a single Cl-for-Al substitution in the terminating Al plane of RuAl(100) was studied in rev-vdW-DF2 (remark: this method missed its lab check on pure metals; metastable, as the impurity lies over 1 eV lower away from the site), where its energy to replace one aluminum atom with chlorine, referred to gaseous HCl less half a molecule of H2 and to solid aluminum equals 2.15 eV and its segregation energy ΔE_seg referenced to a like site 5.8 Å beneath the surface (negative values favour this site) equals -2.59 eV.